Computed values

Formula & Space group & Theory & Result \\
\hline
monoclinic Li2CoBr4 & P2/m & r2SCAN+U shifted to the HSE06 gap & refractive index at 589 nm at 48° to the c axis 1.90; refractive index at 589 nm in a direction 29° from the a axis 1.92; refractive index at 589 nm for light polarized along b 1.93 \\
triclinic MgGe4V2O12 & P1 & r2SCAN+U shifted to the HSE06 gap & refractive index at 589 nm in a direction 15° from the a axis 1.83; refractive index at 589 nm at 21° to the c axis 1.85; refractive index at 589 nm in a direction 16° from the b axis 1.87 \\
BaYGaS4 & P21/m & r2SCAN+rVV10 shifted to the HSE06 gap & refractive index at 589 nm for light polarized along b 2.39; refractive index at 589 nm in a direction 51° from the a axis 2.41; refractive index at 589 nm at 33° to the c axis 2.47 \\
orthorhombic UVO5 & Pbcm & r2SCAN+U shifted to the HSE06 gap & refractive index for 589 nm light polarised parallel to the a-axis 2.44; refractive index at 589 nm for light polarized along b 2.40; c-axis refractive index at 589 nm 2.47 \\
monoclinic NaBa2NpO6 & C2/m & r2SCAN shifted to the HSE06 gap with spin–orbit coupling & refractive index at 589 nm for light polarized along b 2.02; refractive index at 589 nm in a direction 53° from the a axis 2.03; refractive index at 589 nm at 17° to the c axis 2.05 \\
orthorhombic La7VO7Se5 & Cmcm & r2SCAN shifted to the HSE06 gap & refractive index for 589 nm light polarised parallel to the a-axis 2.46; refractive index at 589 nm for light polarized along b 2.32; c-axis refractive index at 589 nm 2.35 \\
hexagonal LaHICl & P6_3mc & r2SCAN+rVV10 shifted to the HSE06 gap & refractive index perpendicular to the c axis at 589 nm 2.18; c-axis refractive index at 589 nm 2.10 \\
GeSb2Se4 & R-3m & r2SCAN shifted to the HSE06 gap with spin–orbit coupling & refractive index perpendicular to the c axis at 589 nm 5.26; c-axis refractive index at 589 nm 6.73 \\